crystal  symmetry  theory  volume [Å³/atom]
Ta2WMo3P2  Fmm2  r2SCAN  15.0
SnAs2S  Pmn21  vdW-DF-cx  22.7